Simulation summary

| Crystal | Space group | Functional | Result |
|---|---|---|---|
| orthorhombic K2AgTaSe4 | Fddd | HSEsol | volume per atom 30.0 Å^3/atom |
| tetragonal KCuMnS2 | I-4m2 | r2SCAN linear response, Monte Carlo | Néel temperature from linear-response theory 245 K |
| monoclinic WHICl | P21/m | r2SCAN+U+rVV10 | total magnetic moment per atom 0.00 μB per atom |
| tetragonal La2Mn2GaGe3 | I-4m2 | r²SCAN | density ρ 6.67 g/cm3; crystal binding energy relative to isolated atoms 4.31 eV/atom; D(EF) 0.362 per eV per atom |